Task: estimate the r2SCAN result for a neutral Ca vacancy in CaB12Sn [Fm-3m] (56-atom cell).
Answer: mean radial displacement of the defect's first coordination shell (positive outward) -0.004 Å and maximum change in position of a host atom 0.009 Å

Q: What does HSE06 give for the Sn_Al defect (6-fold site) in Sc3Cu2Al7 [C2/m] (1/21 substitution)?
A: The substitution energy is 0.7 eV.

Task: estimate the vdW-DF2 result for the Pt_Si defect in chalcopyrite magnesium silicon arsenide (1/16 substitution).
Answer: total magnetic moment per cell 1.998 Bohr magnetons and largest single-site spin moment (m_max) 0.500 Bohr magnetons

Task: estimate the r2SCAN result for the V_Hf^{0} defect in Y2HfRh2 [P4/mbm] (periodic cell with 30 atoms).
Answer: mean radial displacement of the defect's first coordination shell (positive outward) 0.214 Å and maximum change in position of a host atom 0.214 Å